| crystal | space group | case | theory | remark | result |
|---|---|---|---|---|---|
| Si(100)-(2×1), with one NH2 and one H on each dimer, and every NH2 on the same side of the row | - | band of the rock of CH3 bonded to Si (the 3rd highest in wavenumber of 3 such; one mode per cell) at the reacting site after the step N-H* + SiMe3(NMe2) → N-SiMe3* + HNMe2, 1.2 nm² cell | r2SCAN+rVV10 | the product may have lower forms | harmonic vibrational frequency 662 cm^-1; harmonic vibrational frequency upon H-to-D isotopic substitution 498 cm^-1 |
| 1,3-cyclohexadiene adsorbed on Mo(110) precovered with 1.7 C₆H₆ per nm² | - | 1.75 nm² cell, chd: 1,3-cyclohexadiene | rev-vdW-DF2 | - | q_Bader(ads) -1.10 e; ΔΦ_ads -0.26 eV; highest unscaled harmonic adsorbate frequency ω_max 2951 cm^-1 |
| Si₂N₂O on (001)-oriented Si | - | O atom (bonded to 2 Si at 1.59 to 1.60 Å with an angle of 120°; 3.8 Å from the defect's centre; 4.0 Å into the amorphous Si2N2O from the interface) at an N vacancy (charge +1; 0.7 Å into the amorphous Si2N2O from the interface) in a stack | r2SCAN ΔSCF on HSE06 geometries | atoms' shifts narrowly missed their lab check; one small model of the interface; atoms move off their sites | change in the same atom's O 1s binding energy on introducing the defect 0.41 eV |
| monatomic hydrogen adsorbed on the Si-terminated (112) facet of tetragonal-phase WSi₂ after adsorption of 14.5 oxygen atoms per square nanometer | - | 1.24 nm² cell | r2SCAN+rVV10//rev-vdW-DF2 | the same calculation in rev-vdW-DF2 missed its lab check on clean surfaces; the surface itself rearranges; the layer rearranges into a lower form than its reference; may include a further rebuilding of the surface | energy of formation from H₂(g) -0.66 eV; E_ads − E_ads(clean surface), positive if weaker 0.03 eV |
| beta-silicon nitride | - | complex formed by a hafnium dopant on a silicon site and a germanium dopant on a silicon site, charge -1, spin 1/2, about C1 symmetry, nucleus: N with 3 Si at 1.72 to 1.76 Å, 3.18 Å from the atom with the most spin | HSE06 hybrid DFT | this charge is never the stable one | principal component of A(¹⁴N) with the smallest absolute value 32.2 MHz; ¹⁴N principal hyperfine coupling constant (middle by magnitude) 32.4 MHz; largest-magnitude principal value of the ¹⁴N hyperfine tensor 37.7 MHz; core spin-polarisation contribution to the ¹⁴N Fermi contact term -0.97 MHz |
| elementary step Al(Me-amd)(CH₃)₂* → Al(CH₃)₂* + Me-amd* on the Al-terminated Ni₂Al₃(10-11) surface | - | Me-amd: N,N'-dimethylacetamidinate | optB88-vdW//rev-vdW-DF2 | this method puts whole depositions too far uphill | energy of reaction with all species adsorbed separately 0.09 eV |
| Si at the Σ11 (332)[1-10] symmetric tilt grain boundary in fcc Al | - | one solute atom per 1.12 nm² | DFT (PBEsol) | only its sign in r2SCAN was checked against measurements | Rice-Wang embrittlement energy per solute atom, signed negative for embrittlers and positive for cohesion enhancers, solute at its lowest-energy site on either fracture surface -0.05 eV |
| additional B atom in a-Ti₃₅Al₁₅N₅₀ | - | in one cell, at the most stable site, with nearby atoms N 1.52, Al 2.17, Ti 2.28, Ti 2.45, Ti 2.56, Ti 2.57, Ti 2.67 Å away, without zero-point energy | RPBE on rescaled r2SCAN geometries | not checked against measurements; a most stable site has a host atom moved to another place, and a lower one may have been missed; a learned potential made the glass | solution energy per atom at the lowest-energy site, referenced to α-rhombohedral B 0.17 eV |
| HfO₂ in the tetragonal P42/nmc structure with Sc replacing 12.5% of the cations, charge-balanced by vacancies on 3.12% of the O sites | - | clamped to the polar phase's (001) plane at 0% biaxial strain, in its own lowest orientation, one quasi-random Hf28Sc4O62 cell | r2SCAN+rVV10 | the tetragonal cell is distorted, and is tetragonal only on average | effective coordination number of Sc 5.6; average first-shell bond length of Sc 2.111 angstrom; effective coordination number of Hf 6.6; average first-shell bond length of Hf 2.131 angstrom; effective coordination number of O 3.4; average first-shell bond length of O 2.131 angstrom |
| germanium (Ge) | - | complex formed by a substitutional phosphorus impurity and a substitutional arsenic impurity, net spin 1 μB at charge +1 and 0 μB at charge 0, in a metastable form at charge 0 | DD-r2SCAN | the pair isn't bound at some charges; such barriers missed their lab check, and real ones can be far lower | nonradiative electron capture barrier in the Marcus approximation, charge state +1 before capture 0.06 eV; classical thermal barrier for hole capture from the 1D configuration-coordinate model, starting charge state 0 0.08 eV; activation barrier for capture of a hole at charge 0, Marcus model 0.12 eV |
| rhombohedral LaAlO3 | R-3c | Fe on Al's site, net spin 4 μB at charge +1 and 5 μB at charge 0 | DD-r2SCAN | the carrier changes its orbital on the way; such barriers missed their lab check, and real ones can be far lower | classical barrier for electron capture at charge state +1 (configuration-coordinate diagram) 2.02 eV; activation barrier for capture of a hole at charge 0, Marcus model 0.00 eV |
| InGaZnO₄ (amorphous, quench rate = 3 K/ps) | - | 16 O atoms (those within 4 Å of the defect) at an O vacancy holding one H (charge -1; as H on metal; the missing O was bonded to 2 In and 1 Zn; nearest metals In at 1.8 Å, In at 1.9 Å, Zn at 2.2 Å, Ga at 3.3 Å and Zn at 3.5 Å) | r2SCAN meta-GGA | not checked against measurements; a learned potential made the glass; it may ionize in a larger cell; metals trap two of the electrons, and in HSE06 such forms are almost never as stable as charge +1; without the cell's charged background, about 0.2 eV higher per unit of positive charge | mean O 1s ΔBE (initial state, same atoms, defective minus defect-free) -0.10 eV |
| reaction CCHCHCCHC* → CHCCHCHC* + C* on Mo/Si-terminated tetragonal MoSi₂(110) | - | - | harmonic transition-state theory on RPBE//rev-vdW-DF2 | - | log10 k_f(200 °C) in s⁻¹ -6.0; log10 k_f(300 °C) in s⁻¹ -2.5; log10 k_f(400 °C) in s⁻¹ -0.1; log10(k_rev/s⁻¹) at 300 °C, per site at unit coverages 0.1 |
| bare cubic TaN(100), distorted | - | W atom (bonded to 4 N, and to N of the surface) of intact adsorbed W(NtBu)2(NMe2)2, coverage 0.65 per nm² | r2SCAN+rVV10 | the thin slab distorts; the surface is metastable, as it has a lower form; at best metastable, as a reacted form is lower; a bond of the surface opens | minimum W–N bond length 1.79 angstrom; longest W-N bond distance 2.23 angstrom; W–N bond length to the surface 1.94 angstrom; height h above the top non-H atom of the adsorbate-free slab 2.0 angstrom |
| SiH3(NMe2) adsorbed on α-quartz SiO2(0001) with 9.7 F per nm² | - | coverage 0.70 per nm², intact | r2SCAN+rVV10 | - | slab deformation energy 0.01 eV; deformation energy of the adsorbate 0.01 eV; adsorbate-surface interaction energy E_int at the adsorbed geometry -0.36 eV; change in nonlocal dispersion energy on adsorption -0.23 eV |
| S3 Se1 Zn4 | #215 | tin dopant on a sulfur site, an ordered alloy | r2SCAN with HSE06 band edges | a charge may not be stable; the host's gap may be too narrow | (-1/-2) defect level above the top of the valence band 2.79 eV; (-1/-2) defect level below the bottom of the conduction band 0.24 eV |